According to PBEsol, antipolar orthorhombic (Pbca) HfO2 with Be on 3.12% of the cation sites and compensating vacancies on 1.56% of the O sites (clamped to the polar phase's (001) plane at +2% biaxial strain, in its own lowest orientation, one quasi-random Hf31BeO63 cell) (remark: not checked against measurements) has an energy referenced to the polar Pca21 film of -5.5 meV per formula unit.